Simulation summary

formula, symmetry, system, functional, remark, length of the most stretched Ni–Al bond at 22% biaxial strain [angstrom], length of the most stretched Ni–Al bond at 24% biaxial strain [angstrom]
nickel monoaluminide, Pm-3m, "(111) biaxial tension, equal in-plane strains, zero out-of-plane normal stress", DFT (r2SCAN), past the first instability in r2SCAN, 2.955, 3.000